Simulation summary

clean TiN(100), Mo(CO)6 adsorbed on a full inhibitor layer of ethanethiol (bound by EtSH → C2H5S* + ½ H2; 5.0 per nm²), supercell area 1.78 nm², p_gas = 10 Pa by transition-state theory on optB88-vdW//r2SCAN+rVV10 (remark: not checked against measurements; its electronic state is in doubt; with estimated vibrations) → common logarithm of the fraction of sites occupied by the intact molecule at equilibrium at 250 °C, disregarding reactions -8.4
a-HfO₂ with a surface OH coverage of 6.7 per nm², Hf(NO3)4 adsorbed on a full inhibitor layer of acetic acid (bound by AcOH + OH* → C2H3O2* + H2O; 6.7 per nm²), supercell area 1.19 nm², p_gas = 10 Pa by transition-state theory on HSE06-D3(BJ)//r2SCAN+rVV10 (remark: not checked against measurements; one patch of a glass that a learned potential made; with estimated vibrations) → common logarithm of the fraction of sites occupied by the intact molecule at equilibrium at 250 °C, disregarding reactions -1.1
a-SiO₂ with a surface OH coverage of 4.1 per nm², MoO2Cl2 adsorbed on a full inhibitor layer of phenylphosphonic acid (bound by PhPO3H2 + OH* → PC6H6O3* + H2O; 3.4 per nm²), supercell area 1.45 nm², p_gas = 10 Pa by transition-state theory on ωB97M-V//r2SCAN+rVV10 (remark: not checked against measurements; one patch of a glass that a learned potential made; the slab has a lower form; with estimated vibrations) → common logarithm of the fraction of sites occupied by the intact molecule at equilibrium at 400 °C, disregarding reactions -5.0
bare Cu(111), bis(ethylcyclopentadienyl)ruthenium adsorbed on a full inhibitor layer of 1,2-ethanedithiol (bound by ethanedithiol → C2H5S2* + ½ H2; 6.1 per nm²), 1.48 nm² cell, gas at 10 Pa by transition-state theory on optB88-vdW//r2SCAN+rVV10 (remark: not checked against measurements; with estimated vibrations) → common logarithm of the fraction of sites occupied by the intact molecule at equilibrium at 250 °C, disregarding reactions -6.7
clean (110) surface of tungsten, bis(ethylcyclopentadienyl)ruthenium adsorbed on a full inhibitor layer of aniline (bound by aniline → C6H6N* + ½ H2; 2.7 per nm²), less one molecule per cell,, supercell area 1.48 nm², p_gas = 10 Pa by transition-state theory on rev-vdW-DF2//r2SCAN+rVV10 (remark: not checked against measurements; with estimated vibrations) → common logarithm of the fraction of sites occupied by the intact molecule at equilibrium at 250 °C, disregarding reactions -6.2
bare amorphous Al₂O₃ surface, bis(ethylcyclopentadienyl)ruthenium adsorbed on a full inhibitor layer of aniline (bound by aniline → C6H6N* + H*; 2.7 per nm²), supercell area 1.11 nm², p_gas = 10 Pa by transition-state theory on r2SCAN+rVV10 (remark: not checked against measurements; one patch of a glass that a learned potential made; with estimated vibrations) → common logarithm of the fraction of sites occupied by the intact molecule at equilibrium at 250 °C, disregarding reactions -2.6
clean (0001) surface of ruthenium, RuO4 adsorbed on a full inhibitor layer of benzenethiol (bound by PhSH → C6H5S* + ½ H2; 1.9 per nm²), less one molecule per cell,, supercell area 1.57 nm², p_gas = 10 Pa by transition-state theory on rev-vdW-DF2//r2SCAN+rVV10 (remark: not checked against measurements; with estimated vibrations) → common logarithm of the fraction of sites occupied by the intact molecule at equilibrium at 250 °C, disregarding reactions 0.0
non-crystalline Si₃N₄ with 4.3 surface NH₂ and 4.3 surface NH per square nanometer, HfCl4 adsorbed on a full inhibitor layer of (3-aminopropyl)triethoxysilane (bound by APTES → SiC9H22NO3* + H*; 1.7 per nm²), supercell area 1.16 nm², p_gas = 10 Pa by transition-state theory on r2SCAN+rVV10 (remark: not checked against measurements; one patch of a glass that a learned potential made; the reference layer relaxed to a lower form; the slab has a lower form; with estimated vibrations) → common logarithm of the fraction of sites occupied by the intact molecule at equilibrium at 250 °C, disregarding reactions 0.0
Si(100)-(2×1), with one H on each dimer atom, carrying the product of MoOCl4 → MoOCl3* + Cl* (opening one of the surface's Si-Si bonds), H2 adsorbed, supercell area 1.18 nm², p_gas = 10 Pa by transition-state theory on r2SCAN+rVV10 (remark: not checked against measurements; the precursor's own reaction is doubtful) → common logarithm of the fraction of sites occupied by the intact molecule at equilibrium at 250 °C, disregarding reactions -7.8
wurtzite ZnO(0001) surface hydroxylated with 5.6 OH/nm² at bridging sites, tetrakis(dimethylamido)hafnium adsorbed on a full inhibitor layer of (dimethylamino)trimethylsilane (bound by SiMe3(NMe2) + H* → SiC3H9* + C2H7N; 2.8 per nm²), supercell area 1.44 nm², p_gas = 10 Pa by transition-state theory on HSE06-D3(BJ)//r2SCAN+rVV10 (remark: not checked against measurements; the polar slab has an unscreened field; with estimated vibrations) → common logarithm of the fraction of sites occupied by the intact molecule at equilibrium at 250 °C, disregarding reactions -10.2
amorphous MoO₃ with an OH density of 4.1 nm⁻², as a model of native Mo oxide, tricarbonyl(trimethylenemethane)ruthenium adsorbed on a full inhibitor layer of ethanol (bound by EtOH + OH* → C2H5O* + H2O; 3.4 per nm²), less one molecule per cell,, supercell area 1.46 nm², p_gas = 10 Pa by transition-state theory on rev-vdW-DF2//r2SCAN+rVV10 (remark: not checked against measurements; one patch of a glass that a learned potential made; with estimated vibrations) → common logarithm of the fraction of sites occupied by the intact molecule at equilibrium at 250 °C, disregarding reactions -9.0
disordered RuO₂ on Ru(0001) with an OH density of 3.8 nm⁻² (ruthenium native-oxide model), HfCl4 adsorbed on a full inhibitor layer of pyridine (bound by pyridine → pyridine*; 1.9 per nm²), less one molecule per cell,, supercell area 1.57 nm², p_gas = 10 Pa by transition-state theory on r2SCAN+rVV10 (remark: not checked against measurements; a better pose may have been missed; one patch of a glass that a learned potential made; with estimated vibrations) → common logarithm of the fraction of sites occupied by the intact molecule at equilibrium at 250 °C, disregarding reactions 0.0